Simulation summary

A F–Al defect pair (FO–AlTi) in rutile TiO2 (q = +1, S = 1/2, approximately C1 symmetry) was studied in PBEsol on HSE06 geometries, where its net unpaired spin on all aluminum atoms combined equals 0.00 electrons, its net unpaired spin on all fluorine atoms combined equals 0.00 electrons, its net unpaired spin on all oxygen atoms combined equals 1.08 electrons and its net unpaired spin on all titanium atoms combined equals -0.08 electrons.

Within HSE06, a N–Zr defect pair (N(i)–Zr(Al)) in 2H-AlN (q = +1, S = 1/2, approximately C1 symmetry) is found to have a net unpaired spin on all aluminum atoms combined of 0.06 electrons, a net unpaired spin on all nitrogen atoms combined of 0.95 electrons and a net unpaired spin on all zirconium atoms combined of -0.01 electrons.

Within PBEsol on HSE06 geometries, Li on Al's site in α-Al2O3 (R-3c) (charge -1, spin 1/2, about C1 symmetry) is found to have a net unpaired spin on all aluminum atoms combined of -0.01 electrons, a net unpaired spin on all lithium atoms combined of 0.00 electrons and a net unpaired spin on all oxygen atoms combined of 1.00 electrons.

A Ti–Al defect pair (TiHf–AlHf) in monoclinic HfO2 (q = 0, S = 1/2, approximately C1 symmetry) was studied in PBEsol on HSE06 geometries (remark: a lower, rearranged state exists), where its net unpaired spin on all aluminum atoms combined equals -0.01 electrons, its net unpaired spin on all hafnium atoms combined equals -0.02 electrons, its net unpaired spin on all oxygen atoms combined equals 1.05 electrons and its net unpaired spin on all titanium atoms combined equals -0.02 electrons.

A Sn–Al defect pair (SnSi–AlSi) in α-quartz SiO2 (P3221, trigonal) (net charge +1, spin quantum number 1, approx. C1 local symmetry) was studied in PBEsol on HSE06 geometries (remark: HSE06, which gave the structure, may spread the hole too far), where its net unpaired spin on all aluminum atoms combined equals -0.01 electrons, its net unpaired spin on all oxygen atoms combined equals 2.04 electrons, its net unpaired spin on all silicon atoms combined equals -0.02 electrons and its net unpaired spin on all tin atoms combined equals -0.01 electrons.

Al on Hf's site next to Ta on Hf's site in HfZrO4 (Pc) (polar orthorhombic phase, Hf and Zr in alternate (001) planes, charge +1, spin 1/2, about C1 symmetry) was studied in r²SCAN on HSE06 geometries, where its net unpaired spin on all aluminum atoms combined equals -0.01 electrons, its net unpaired spin on all hafnium atoms combined equals -0.01 electrons, its net unpaired spin on all oxygen atoms combined equals 1.03 electrons, its net unpaired spin on all tantalum atoms combined equals 0.00 electrons and its net unpaired spin on all zirconium atoms combined equals -0.01 electrons.